DFT results

orthorhombic Na2KCl3 [Immm]; r2SCAN+D3(BJ); mean electron mass 0.42 electron masses
monoclinic NaGeI3 [P2_1/m], freestanding sheet, 1 layer; PBE0@PBE; electron affinity 2.54 eV
CaC2-I [I4/mmm], (110) surface, 13.5 Å film; DFT (PBEsol); surface energy 0.43 J/m²
Ga3P2As [P3m1]; HSE06@PBE; theoretical band gap 2.04 eV
Sc4AlGaN6 [C2/m], (010) surface, 9.2 Å film; r2SCAN0; electron affinity 1.43 eV
Ga3Te2Se, freestanding sheet; DFT (PBE); mean distance to the nearest neighbour 2.544 Å; height between the outermost atoms 5.324 Å; lattice constant a 4.040 Å; lattice constant b 23.47 Å; mean distance from Te to its 3 nearest neighbours 2.694 Å; mean distance from Se to its 3 nearest neighbours 2.532 Å
tetragonal Pb3SrLi4N4 [I-42m]; DFT (PBE); density of states within about 0.4 eV of the Fermi level 0.252 states/eV per atom; highest zone-centre vibration of the computed cell 668.6 cm⁻¹
monoclinic MoW6 [C2/m]; DFT (r2SCAN); density of states within about 0.4 eV of the Fermi level 0.441 states/eV per atom
orthorhombic Cu2Pt [Immm], nickel replacing platinum (Ni_Pt), 20% Ni; DFT (PBE); density of states within about 0.4 eV of the Fermi level 0.555 states/eV per atom
β-MgPd3 [Pm-3m]; DFT (PBE) (remark: doubtful: it includes the strain energy of another functional's geometry); energy of formation -0.36 eV per atom
(001) MnP-type ZrTe surface, 3.5 Å film; PET-OMAD-S (machine-learned potential); surface energy 1.11 J/m²
monoclinic Ni4Pt3 [C2/m]; PET-OMat-S (machine-learned potential); bulk modulus 213 GPa
Ga2In6Se6TeS, freestanding sheet; hybrid DFT (HSE06) (remark: doubtful: it includes the strain energy of another functional's geometry); energy of mixing from In3GaSe3S and In3GaSe3Te as such sheets -1.340 meV/atom
(110) tetragonal AlCdCuMn surface [P4mm], 4.0 Å film; DFT (PBEsol); surface energy 1.44 J/m²
hexagonal NbTiN2 [P-6m2]; DFT (PBE); density of states within about 0.2 eV of the Fermi level 0.475 states/eV per atom; mean Fermi velocity 3.567 10⁵ m/s; shear modulus (Hill average) 159.5 GPa; Young's modulus (Hill average) 404.7 GPa; elastic constant C11 551.1 GPa; elastic constant C12 175.0 GPa
WMo3N4 [P-6m2]; DFT (r2SCAN); density of states within about 0.4 eV of the Fermi level 0.382 states/eV per atom
monoclinic Sc3B5As7P [Pm]; PET-OMat-S (machine-learned potential); energy of formation -0.20 eV per atom
tetragonal Hf3C2N [I4/mmm]; PET-MAD-S 1.6 (machine-learned potential); energy of formation -1.45 eV per atom
(11-20) hexagonal TaSiC2 surface [P6_3mc], 6.4 Å film; DFT (PBEsol); mean distance to the nearest neighbour 1.889 Å; distance between the film's outermost nuclei 4.943 Å; shortest distance between two atoms 1.805 Å
InGaAl2N4 [I-4], neutral Ga vacancy, 40-atom cell; DFT (LDA); net spin moment of the cell 3 μB; largest spin moment on one atom 0.404 μB
(110) cubic FeTi surface [Pm-3m], 8.2 Å film; DFT (PBEsol) (remark: doubtful); density of states within about 0.2 eV of the Fermi level 0.960 states/eV per atom
KTiS2 [R-3m]; DFT (PBEsol); theoretical band gap 0.00 eV
Hf3Si3N8 [C2]; DFT (PBE) (remark: doubtful: it includes the strain energy of another functional's geometry); energy of formation -1.27 eV per atom
Pt2GeSi, (001) film, about 11 Å thick (on the ordered crystal's own axes), with Pb for the outermost Si; DFT (r2SCAN) (remark: doubtful); density of states within about 0.2 eV of the Fermi level 0.240 states/eV per atom